{"formula": "IrLaAs2", "case": "(11-20)-oriented slab, ~10 Å thick, indexed on the ordered crystal's axes", "xc": "BLYP", "density of electronic states g(E) within roughly 0.2 eV on either side of the Fermi level [states/eV per atom]": 0.544}
{"formula": "Sn2Rh2Sr(100)", "sg": "I4/mmm, No. 139", "case": "t_film = 4.4 Å", "xc": "r2SCAN", "remark": "doubtful", "density of electronic states g(E) within roughly 0.2 eV on either side of the Fermi level [states/eV per atom]": 0.708}